Computed values

## BaSr2As2 (P-3m1)
DFT (r2SCAN) results
remark: without LO-TO splitting
highest zone-center phonon frequency: 158 cm-1

## Ag2MnPbTe4 (I-42m)
DFT (r2SCAN) results
density of states within about 0.2 eV of the Fermi level: 0.411 states/eV per atom
spin polarisation near the Fermi level: 17.75 %
largest spin moment on one atom: 4.317 μB